Calculations on a film of AgScSe₂(10-12) [P-3m1] on BeSe(110) [F-43m] with r2SCAN+rVV10 with HSE06 band edges yield a VBO (AgScSe₂ relative to BeSe) of 0.71 eV and a CBO (AgScSe₂ relative to BeSe) of -1.27 eV.
With r²SCAN, we obtain for a-Ga₀.₇Al₀.₃O₁.₅ on GaN (remark: a learned potential made the glass) an insulator density of 4.323 g/cc and a high-frequency dielectric constant of the insulator of 3.113.
Calculations on a film of BeO(11-20) [P6₃mc] on Ca₃SnO(110) [Pm-3m] with r2SCAN+rVV10 with HSE06 band edges yield a VBO (BeO relative to Ca₃SnO) of -5.96 eV and a CBO (BeO relative to Ca₃SnO) of 3.40 eV.
Calculations on a-Y₀.₆Nb₀.₄O₁.₉ on GaAs with dielectric-dependent PBE0 (remark: a learned potential made the glass; this method failed its lab check) yield a computed band gap of the dielectric of 5.686 eV.
With r²SCAN, we obtain for Pd2Si on AlGaN2(10-10) a specific interfacial energy of 2.03 J m-2.
With r²SCAN, we obtain for a largely disordered CuZr/a-HfO₂ gate stack, with 2 interfacial O atoms per nm² (remark: a learned potential made the glass; this method failed its lab check) an eWF of 3.641 eV.
Calculations on I41/a BaWO4(001) on Pnma LaInO3(100) with r2SCAN+rVV10 with HSE06 band edges yield a VBO (BaWO₄ relative to LaInO₃) of -1.47 eV and a CBO (BaWO₄ relative to LaInO₃) of 0.39 eV.
With r2SCAN+rVV10, we obtain for a film of SrCN₂(01-12) [R-3m] on Bi₂Al₄O₉(010) [Pbam] a work of separation of 0.41 J m-2, a shortest interfacial contact distance of 2.59 Å and a dipole potential step across the interface of 0.11 eV.
Calculations on an YSe/4H-SiC(000-1) stack with r2SCAN with HSE06 band edges (remark: this method failed its lab check) yield an electron injection barrier of 2.63 eV and a hole injection barrier of 0.51 eV.
Calculations on GaAs on Ge(110) with Al incorporated on Ge sites at the interface (areal density 1.46 × 10¹⁴ cm⁻²) with HSE yield an E(Ge site, interior of Ge) − E(main interface site) of 0.21 eV and an energy of the substitutional solute in the first atomic layer on the Ge side, relative to the primary interface site of 0.00 eV.
With r2SCAN+rVV10 with HSE06 band edges, we obtain for a film of ZrO₂(111) [P2₁/c] on LaCuO₂(01-12) [R-3m] a VBO (ZrO₂ relative to LaCuO₂) of -1.19 eV and a CBO (ZrO₂ relative to LaCuO₂) of 0.19 eV.
With r2SCAN+rVV10, we obtain for a film of Pt₃Si(10-1) [C2/m] on FeS₂(100) [Pa-3] a shortest interfacial contact distance of 2.22 Å and a dipole potential step across the interface of 0.73 eV.
With HSE, we obtain for C substituting for N at the In₀.₂₅Ga₀.₇₅N/GaN(0001) heterointerface (areal density 2.85 × 10¹⁴ cm⁻²) a ΔE (substituting for N in bulk GaN, relative to the main interface site) of 0.17 eV, a relative energy E_rel at the nitrogen site in the 1st atomic plane of In₀.₂₅Ga₀.₇₅N (main interface site taken as zero) of 0.00 eV and a ΔE (substituting for N in bulk In₀.₂₅Ga₀.₇₅N, relative to the main interface site) of 0.03 eV.
With r²SCAN, we obtain for a Nb₂Se/Si(001) stack a specific interfacial energy of 0.48 J m-2.
With r²SCAN, we obtain for a HfB₂/AlGaN₂(10-10) stack a specific interfacial energy of 2.17 J m-2.
Calculations on a Ti/ZnSe(001) stack with r2SCAN with HSE06 band edges (remark: this method failed a lab check: a barrier's change between two contacts on one III–V crystal; this method failed a lab check: a barrier's change between two nitrides or other such compounds on Si or Ge) yield an electron injection barrier of 1.05 eV and a hole injection barrier of 1.24 eV.
Calculations on Sb₂Te(0001) [P-3m1]/MgAl₂Se₄(0001) [R-3m] with r2SCAN+rVV10 with HSE06 band edges (remark: this method failed a lab check: a barrier's change between two metals on one substrate) yield an electron injection barrier of 1.15 eV and a hole injection barrier of 0.81 eV.
With r2SCAN+rVV10, we obtain for a film of Ta(110) [Im-3m] on AlAs(110) [F-43m] (remark: this method failed a lab check: work of separation) a work of separation of 2.64 J m-2.
With r²SCAN, we obtain for HfAl3 on GaP(001) a specific interfacial energy of 0.82 J m-2.
Calculations on a film of LaS(100) [Fm-3m] on Sc₃InN(100) [Pm-3m] with r2SCAN+rVV10 yield a work of separation of 1.24 J m-2, a shortest interfacial contact distance of 2.71 Å and a contact potential across the interface of -1.28 eV.
Calculations on W on CdTe(001) with r²SCAN yield a specific interfacial energy of 2.09 J m-2.
With r2SCAN+rVV10, we obtain for Au(001) in contact with Si-terminated RuSi(111) (caesium chloride type) a work of separation of 2.50 J m-2, a work of adhesion (capped at twice the metal surface energy) of 2.50 J m-2 and a vertical distance across the interface of 1.81 Å.
Calculations on amorphous Y0.6Ho0.4O1.5 on 4H-SiC with r2SCAN with hybrid band edges (remark: a learned potential made the glass; this method failed a lab check: barrier for electrons; 4f levels left out) yield an electron injection barrier of -0.126 eV.
Calculations on Ir(111) in contact with CaSnO₃(001) (orthorhombic perovskite type) with r2SCAN+rVV10 (remark: this method failed a lab check: a work of adhesion's change between two substrates) yield a work of separation of 1.83 J m-2, a work of adhesion (capped at twice the metal surface energy) of 1.83 J m-2 and a contact angle of 112 degrees.